Simulation summary

Calculations on Ni substituting for Ag (next to 9 Ag and 3 Cu) in Ag2Cu5Al5 (P3m1) (1 in 8) with rev-vdW-DF2 yield a density of states within about 0.4 eV of the Fermi energy of 0.342 states/eV per atom.
With GGA-PBEsol, we obtain for substitutional P on the S site (4-fold site) in MgMnBi2S4Br2 (C2/m, no. 12) (sublattice concentration 1/12) (remark: not the ground state) a net spin magnetic moment per cell of 14 μ_B and a maximum local spin moment of 4.183 μ_B.
With r²SCAN+SOC, we obtain for a (11-20)-oriented surface of Ta2W2Mo (R-3m, no. 166) (thickness t = 9.0 Å) a calculated band gap of 0.00 eV.
Calculations on Fe3CoPdNi3 (Pmm2, no. 25) with EAM (force field) yield a volume per atom of 11.8 Å3/atom.
With GGA-PBEsol, we obtain for a neutral vacant Nb site (site 1 of 2) in Ta3Nb2TiC6 (P1, no. 1) (24-atom host supercell, chemical potentials taken from the elemental phases) (remark: doubtful: it relaxed to a cell whose proportions differ from the given one's by over 8%) a ΔE_f of 5.44 eV.
With GGA-PBEsol, we obtain for a (11-20)-oriented surface of Ga5NP3As (R3m, no. 160) (thickness t = 3.8 Å) a surface energy of 0.48 J m⁻².
Calculations on a neutral Zn-on-S antisite in Be2Zn3SSe4 (I-4m2) (50-atom cell, from the pure elements) with GGA-PBEsol yield a ΔE_f of 5.11 eV.
Calculations on a neutral vacant Sc site (8-fold site) in Sc5As3 (P63/mcm, no. 193) (scandium-rich, 48 atoms/cell) with LDA (remark: doubtful: it includes the strain energy of another functional's geometry) yield a ΔE_f of 1.49 eV.
With PET-MAD-S 1.6 (machine-learned potential), we obtain for ordered Mg0.2Zn0.2Cd0.6S0.2Te0.8 (Cc, no. 9) an incompressibility of 42 GPa.
With r²SCAN, we obtain for substitutional Pd on the Ir site in UIrSi3 (I4mm, no. 107) (sublattice concentration 1/5) (remark: doubtful) a ΔE_sub of 1.03 eV.
Calculations on a neutral La vacancy in LaAu2Ge2 (I4/mmm) (25-atom cell, from the pure elements) with r²SCAN yield a ΔE_f of 4.36 eV.
With MACE-MPA-0 (machine-learned potential), we obtain for a neutral As-on-Pd antisite (12-fold site) in CaLaPd5As2 (P4/mmm, no. 123) (36-atom host supercell, chemical potentials taken from the elemental phases) a ΔE_f of 0.65 eV.